{"formula": "tetragonal MnNi6Al", "sg": "P4/mmm", "xc": "GGA-PBE", "formation energy [eV/atom]": -0.28}
{"formula": "ScSb3Se4Te2", "sg": "R3m", "xc": "rSCAN", "remark": "doubtful: it includes the strain energy of another functional's geometry", "formation energy [eV/atom]": -0.61}
{"formula": "2H-SiC", "sg": "P63mc", "case": "started as wurtzite", "xc": "GGA-PBEsol", "formation energy [eV/atom]": -0.25, "expt.": "SiC (phase not stated): formation enthalpy -15 kcal/mol (298 K)"}
{"formula": "tetragonal LuCo4Sn2", "sg": "P42/mnm", "xc": "GGA-PBE", "formation energy [eV/atom]": -0.07}
{"formula": "TiNbRu4IrAl3", "sg": "Amm2", "xc": "PET-OMat-S (machine-learned potential)", "formation energy [eV/atom]": -0.70}
{"formula": "Ag2Sn3", "sg": "P-3m1", "xc": "vdW-DF", "remark": "doubtful: it includes the strain energy of another functional's geometry", "formation energy [eV/atom]": 0.18}
{"formula": "monoclinic ordered GaP0.5As0.25Sb0.25", "sg": "Cm", "xc": "SCAN", "remark": "doubtful: it includes the strain energy of another functional's geometry", "formation energy [eV/atom]": -0.31}
{"formula": "Zn2SiO4", "sg": "I4/mmm", "xc": "MACE-MPA-0 (machine-learned potential)", "formation energy [eV/atom]": -1.73, "expt.": "Zn2SiO4 (R-3): formation enthalpy -1636.7 kJ/mol, or -2.4233 eV/atom (298 K)"}